Computed values

[HSE06 hybrid DFT] cubic GaAs, gallium–vacancy defect pair (Ga_As–V_As), charge +2, spin 1/2, about Cs symmetry, nucleus: Ga with 1 Ga at 2.35 Å and 2 As at 2.43 to 2.44 Å, 2.35 Å from the atom with the most spin (remark: probably depends on the cell's size): net unpaired spin inside the atomic Voronoi polyhedron = -0.004 electrons, local s-channel spin population (PAW-sphere projection) = -0.005 electrons, l = 1 component of the spin population in the atom's PAW sphere = -0.006 electrons, integrated d spin density inside the atomic PAW sphere = 0.006 electrons
[HSE06 hybrid DFT] rutile SnO2 (No. 136), molybdenum dopant on a tin site, charge 0, spin 1, about C2h symmetry, nucleus: Sn with 6 O at 2.05 to 2.07 Å, 3.72 Å from the atom with the most spin, mean of 2 alike: net unpaired spin inside the atomic Voronoi polyhedron = 0.003 electrons, local s-channel spin population (PAW-sphere projection) = 0.003 electrons, l = 1 component of the spin population in the atom's PAW sphere = 0.001 electrons, integrated d spin density inside the atomic PAW sphere = 0.001 electrons
[PBEsol on HSE06 geometries] zinc-blende GaP (F-43m), O on P's site next to Te on P's site, charge +1, spin 1/2, about C1 symmetry, nucleus: P with 4 Ga at 2.32 to 2.37 Å, 2.37 Å from the atom with the most spin (remark: this charge is never the stable one): net unpaired spin inside the atomic Voronoi polyhedron = 0.050 electrons
[DD-PBE0 on HSE06 geometries] 4H-SiC (No. 186), carbon-on-silicon antisite next to a vanadium dopant on a silicon site, 4H polytype, charge 0, spin 1/2, on the quasi-cubic site of Si and the quasi-cubic site of Si, about C1 symmetry, nucleus: Si with 4 C at 1.87 to 1.89 Å, 3.14 Å from the atom with the most spin: net unpaired spin inside the atomic Voronoi polyhedron = 0.011 electrons